Computed values

## K₃Cr₂VTe₆ (#12)
r2SCAN+rVV10 results
size of the spin moment per chromium atom with spin-orbit interaction included: 3.26 μ_B
size of the spin moment per vanadium atom with spin-orbit interaction included: 2.26 μ_B
size of the spin moment per tellurium atom with spin-orbit interaction included: 0.15 μ_B
total spin magnetic moment with spin-orbit coupling: 8.17 μB per formula unit

## BaPdAu (#187)
DFT-r2SCAN results
theoretical band-gap energy: 0.00 eV

## C₃₀H₂₈Cu₂N₆O₁₂ (#2)
r2SCAN+rVV10 results
electron effective mass along an axis tilted 24 degrees from [11̄0]: 45 m0

## WFeB2 (Pnma)
DFT-r2SCAN results
theoretical band-gap energy: 0.00 eV